[PET-OMat-S (machine-learned potential)] Rh2CoSb (I4/mmm), (100) surface, 7.9 Å film: specific surface energy = 1.57 J/m2